First-principles data

With B3LYP-D3(BJ) saddle energies with OrbMol vibrations in transition-state theory, we obtain for GeHF2(NEt2), 450 °C a log10 selectivity towards oxide of 1.99.

Calculations on the Ir/Co₃/Cu₁/Ag₁ stack under −1.5% strain with Quantum ESPRESSO (ultrasoft) yield a surface work function of 4.65 eV and a work of separation of the capping layer of 3.85 J/m^2.

With DFT (PBE), we obtain for hexagonal BaZrCu₄ in P6/mmm an E_f of -0.1 eV per atom.

With HSE06 hybrid DFT, we obtain for tetragonal BaSm₂PtO₅ in P4/mbm (remark: 4f levels left out) a calculated smallest valence-to-conduction band separation at the same k-point of 4.01 eV.